Crystal & Symmetry & Theory & θ_D from the mean sound velocity [K] \\
\hline
Cl3I3In2KY & #1 & PET-OMAD-S (machine-learned potential) & 95.15 \\
Cd3MoN4 & Pmn21 & PBEsol & 316.6 \\
SSe2TeZn4 & #65 & r2SCAN & 305.0 \\
Br2ILa & #63 & r2SCAN & 140.9 \\
GeSiSn2 & #156 & PBEsol & 251.4 \\
NiAl (nickel monoaluminide) & #59 & PET-OMAD-S (machine-learned potential) & 470.2 \\
Si6Ta2W & #21 & PBEsol & 555.2 \\
AlNbO4 & P2/c & r2SCAN & 672.5 \\